Calculated properties

Formula, Symmetry, Method, Remark, Mean electron mass [electron masses]
AgBSe2, "I-42d, #122", DFT-r2SCAN, -, 0.22
AuLaS2, "P2_1/m, #11", PBEsol+D3, doubtful, 0.55
BaCsHgSb, "F-43m, #216", DFT-r2SCAN, -, 0.21
Al7As5PSb, "R3m, #160", DFT-PBEsol, -, 0.32
MgS3Si, "R-3, #148", PBEsol+D3(BJ), -, 0.47
K2O, Pnma, M11-L, -, 0.44
LuScAl2O6, R3, WC, -, 3.86
ordered Ga0.8Al0.2P, "I-4m2, #119", optB88-vdW, -, 0.13
BaHgSb2Sr, "Cmc2_1, #36", DFT-r2SCAN, -, 0.12
Al3P2As, P3m1, DFT-r2SCAN, -, 0.32
InAl3PSb3, R3m, DFT-HSE06, -, 0.12
ZnCdSn2P3As, P1, DFT-PBEsol, -, 0.03
KSe3Sn, "P-1, #2", DFT (LDA), -, 0.43
Pb2Se4SrTl2, "C2/m, #12", DFT (LDA), -, 0.49
HgN2, "C2/m, #12", DFT-PBEsol, -, 0.13
As2B4PSb, "R3m, #160", DFT-PBEsol, -, 0.31
Cl5Cs2Tl, "I4mm, #107", DFT-HSE06, -, 0.67
B4Se4ClF3, Amm2, r2SCAN+D4, doubtful, 0.73
AuLiMoO4, "I-4, #82", DFT-r2SCAN, -, 0.85
ordered Mg0.5Zn0.5Se, "I-42d, #122", DFT-PBEsol, -, 0.14
As4Mg3Na2Rb2Zn, "Fmm2, #42", mBJ, -, 0.24
MgS2Te2Zn3, "R3m, #160", DFT-r2SCAN, -, 0.18
AlB2GaSb4, "Cm, #8", DFT-r2SCAN, doubtful, 0.28
BaFNSr, "R3m, #160", DFT-r2SCAN, doubtful, 0.38
Al2SSe2, "Imm2, #44", DFT-r2SCAN, -, 0.38
KCaSb, P4/nmm, rVV10, doubtful, 0.23
LiZnSH, R-3m, r2SCAN+D3(BJ)-ATM+SOC, -, 0.73
Ca2O3Sr, "Immm, #71", LMBJ, -, 0.80
SnGe4O9, C2, r2SCAN+rVV10, doubtful, 1.20
Hg3STe3Zn, "R3m, #160", mBJ, -, 0.07
CaSiAs2, I-42d, DFT-HSE06, -, 0.44
Be3HgS4, P-43m, DFT-r2SCAN, -, 0.22